Relaxed structures from a DFT study of the gas-phase protolysis Mo(OH)3Cl + H2O → Mo(OH)4 + HCl

They can include metastable forms and fragments. Learned potentials proposed many of the starting structures.

A free molecule (4 H, 1 Mo and 4 O atoms, singlet), relaxed in ωB97X-D3(BJ):
9
pbc="F F F"
Mo -0.076 -0.359 0.026
O -1.672 -1.039 -0.664
H -2.488 -0.534 -0.769
O 0.508 1.265 -0.812
H 0.806 1.206 -1.727
O -0.368 0.766 1.522
H -0.12 1.679 1.296
O 1.29 -1.592 0.34
H 2.12 -1.392 0.79

The reactants' complex (1 Cl, 5 H, 1 Mo and 4 O atoms, triplet), relaxed in ωB97X-D3(BJ):
11
pbc="F F F"
Mo -0.208 0.072 0.14
Cl 0.325 -0.114 2.375
O -0.631 1.724 -0.627
H -1.59 1.855 -0.694
O 0.249 -1.32 -1.051
H -0.491 -1.901 -1.279
O -2.083 -0.4 0.328
H -2.374 -0.705 1.195
O 1.994 0.522 -0.216
H 2.494 0.468 0.612
H 2.313 -0.199 -0.782
